DFT results

ordered MgGe0.5Si0.5N2 [#31], oxygen in an interstitial position (O_i); r2SCAN, against HSE06's band edges; acceptor ionisation energy (EA − EV) 2.59 eV; deepest defect level measured from the nearest band edge 1.38 eV
Ba2HfO4 (001) [#139]; r2SCAN+rVV10; VBM depth below vacuum 3.89 eV
ordered Mg0.25Cd0.75CO3 [#148]; r2SCAN+rVV10; magnetic moment per atom 0.00 μ_B/atom
Cd4SeS3 [P-43m], (331) surface; r2SCAN; surface energy 0.56 J/m^2
diniobium trioxide (Nb2O3) [#15], (201)-oriented surface; r2SCAN; E_vac − EF 4.49 eV
Ca2AuGa5 (010) [#63]; r2SCAN; r²SCAN adsorption energy E_ads of molecularly adsorbed H2 -0.12 eV
BaCu3Si2 [C2/m]; revTPSS; ΔEf -0.24 eV atom⁻¹
Cs3Hg2MnCl9 [P-3m1]; HSE06+D3; calculated Eg (with SOC) 1.15 eV; theoretical density 4.62 g/cm³
CuIn3Sb2Te2 [#115]; r2SCAN+rVV10; Wulff shape elongation 1; Wulff shape flatness 1.43; percentage area of the main crystallographic form in the equilibrium habit 40 %; area-averaged γ of the equilibrium crystal shape (ECS) 0.49 J/m^2; energy of formation of a 5 nm nanocrystal -0.128 eV atom⁻¹; Wulff shape sphericity Ψ 0.92
MnZr24W7N48 [#8]; HSE06; calculated band gap Eg 1.35 eV
La2ZrSe5 [#62]; a fit to the RPA's screening (on r2SCAN's bands); inverse screening radius 1.28 Å⁻¹
BaLa4Ti4O15 [#158], neutral oxygen vacancy (VO); r2SCAN; ΔM_tot per vacancy 1.91 Bohr magnetons
SmRhBi (101) [#62]; r2SCAN; E_vac − EF 4.29 eV
CaRhBi [#62]; r2SCAN; B0 79 GPa
InSb3Te6 [#11]; r2SCAN+rVV10; calculated Eg (direct) 0.45 eV
Zr2BeAs [P21/m], (20-1) surface; r2SCAN; E_vac − EF 3.41 eV
GaSeCl [#58]; r2SCAN+rVV10; ΔEf -1.04 eV atom⁻¹
MnZr7Mo8O32 [P1]; r2SCAN+U; theoretical density 6.35 g/cm³; formation energy ΔEcp relative to the most competing phases 78 meV per atom
BaCaSi [#62]; r2SCAN; ΔEf -0.54 eV atom⁻¹
Hf3Co [#63]; r2SCAN; calculated band gap Eg 0.00 eV
Rb2MnV2O7 [P42/mnm]; r2SCAN+U; maximum local magnetic moment 4.03 Bohr magnetons; magnetisation μ0M 0.00 T; magnetic energy difference ΔE = E_other − EFM (lowest-energy other order) -1 meV per magnetic atom
SiAs2Se4 [#8]; HSE06; calculated band gap Eg 0.50 eV
Hf3MnCo8 [#160]; r2SCAN; theoretical density 11.10 g/cm³; formation energy ΔEcp relative to the most competing phases 12 meV per atom; cohesion energy 5.28 eV atom⁻¹; electronic DOS g(EF) 0.87 per eV per atom
hexagonal perovskite Ba3ZnIr2O9; r2SCAN; maximum local magnetic moment 0.34 Bohr magnetons; magnetisation μ0M 0.00 T; magnetic energy difference ΔE = E_other − EFM (lowest-energy other order) -17 meV per magnetic atom